Compound & Symmetry & Theory & Average electron effective mass [m_0] \\
\hline
RbHg2BO3F2 & R32 & RPBE+D3 & 0.55 \\
arsenic trisulfide & C2/m, No. 12 & PBE+D3(BJ) & 0.32 \\